1. Pt1 Sr1 Te1 (Cmcm): HSE06 computed band gap 0.00 eV
2. N2 Sc2 Zr1 (R-3m), indium-for-scandium substitution (In(Sc)), 1 in every 14 substituted: r²SCAN substitution energy 1.75 eV
3. CdHgZn2Se4 (Pm): WC (remark: doubtful: the gap is so narrow that the bands may be inverted) hole mass (harmonic mean over directions) 0.090 m_e
4. Cr3 Ru1(110) slab (P4/mmm), 6.0 Å thick layer: PBEsol+DMFT largest lasting moment of a d shell in the paramagnet 3.949 μB, largest instantaneous moment of a d shell 4.116 μB